GaAl5P3As3 (space group #156), under biaxial strain of -2% in the (0001) plane; r2SCAN meta-GGA; strain normal to the (0001) plane 0.999 %
WC-type niobium nitride (space group #187), under biaxial strain of -1% in the (0001) plane; DFT (PBEsol); strain normal to the (0001) plane 0.379 %
bismuth monotelluride (space group #166), under biaxial strain of +0.5% in the (0001) plane; DFT (PBE); strain normal to the (0001) plane -0.755 %
In3Al3N5P (space group #156), under biaxial strain of +0.8% in the (0001) plane; r2SCAN meta-GGA; strain normal to the (0001) plane -0.605 %
W2C (space group P-31m), +3% biaxial strain in the (0001) plane; r2SCAN meta-GGA; strain normal to the (0001) plane -2.853 %
Sc2InGaO6 (space group #146), under biaxial strain of -3.6% in the (0001) plane; DFT (PBEsol); strain normal to the (0001) plane 3.666 %
β-lutetium borate, under biaxial strain of +1% in the (0001) plane; r2SCAN meta-GGA; strain normal to the (0001) plane -1.222 %
NiZnSn2 (space group P-3m1), -1% biaxial strain in the (0001) plane; DFT (PBE); strain normal to the (0001) plane 0.630 %
Ru5Pt (space group #187), under biaxial strain of -0.75% in the (0001) plane; DFT (PBE); strain normal to the (0001) plane 0.499 %
CrVSe2Te2 (space group #187), under biaxial strain of -3% in the (0001) plane; rev-vdW-DF2; strain normal to the (0001) plane 2.494 %
ZrSiC2 (space group #156), under biaxial strain of +1% in the (0001) plane; DFT (PBEsol); strain normal to the (0001) plane -0.643 %
Zn2GeHfO6 (space group #146), under biaxial strain of +0.8% in the (0001) plane; DFT (PBEsol); strain normal to the (0001) plane -0.709 %